RuMnTc3V3 [No. 160], (11-23) slab by r²SCAN+rVV10 => surface energy per unit area 3.47 J/m²
Al6Be2O11 [No. 4] by r2SCAN => computed band gap 6.06 eV